Calculated properties

Task: estimate the r2SCAN meta-GGA result for GaAuPt6 [P4/mmm, #123].
Answer: states at the Fermi level 1.03 per eV per atom

Task: estimate the r²SCAN+rVV10 result for SrAg2AlSe4 [I222].
Answer: states at the Fermi level 0.34 per eV per atom